Calculations on the reactant complex of the gas-phase protolysis MoO2Br2 + CH3CH(CH3)OH → MoO2(CH3CH(CH3)O)Br + HBr (singlet) with PBE0-D3(BJ)//ωB97X-D3(BJ) (remark: not checked against measurements) yield an enthalpy at 298 K with respect to the infinitely separated reactants of -46.9 kJ mol⁻¹.